DFT results

Ag2P3 in C2/m
functional: r2SCAN meta-GGA
average volume per atom: 19.6 Å^3/atom